First-principles data

orthorhombic Ga3NAsSb(100) slab (Imm2), 3.7 Å thick by DFT-r2SCAN -> electronic DOS in a window of about ±0.2 eV centered on the Fermi energy 0.174 states/eV per atom
TaWCo4 (P-3m1), (10-10) surface, 12.1 Å film by AM05 (remark: doubtful: it includes the strain energy of another functional's geometry) -> surface energy 3.44 J m⁻²
trigonal Hf4Cr2CN5 (P-3m1), Hf_Cr^× center, pure-element reservoirs, 48-atom supercell by DFT-PBEsol -> E_form -3.23 eV
orthorhombic CaPt2In7 (Fmmm), Pb_In center (12-fold site), 1-in-21 replacement by vdW-DF2 (remark: doubtful: it includes the strain energy of another functional's geometry) -> energy of substitution 0.11 eV
1:2 ordered perovskite barium cobalt tantalate, Sn_Ta center, 1-in-4 replacement by DFT-HSE06 -> computed gap between the highest occupied and lowest unoccupied levels 1.716 eV, net spin magnetization integrated over the cell 7 Bohr magnetons, maximum site-projected spin moment 3.146 Bohr magnetons
monoclinic Sr4O3F2(001) slab (C2/m), 15.3 Å thick by PBEsol+D3 -> IP 4.51 eV
paramelaconite (Cu4O3), As_O center (site 1 of 2), 1-in-12 replacement by SevenNet-0 (machine-learned potential) -> energy of substitution 3.17 eV
tetragonal TiTa2Fe3 (P4/mmm) by DFT-r2SCAN (remark: doubtful) -> electronic DOS in a window of about ±0.4 eV centered on the Fermi energy 0.663 states/eV per atom, degree of spin polarisation around EF 39.24 %, maximum site-projected spin moment 1.508 Bohr magnetons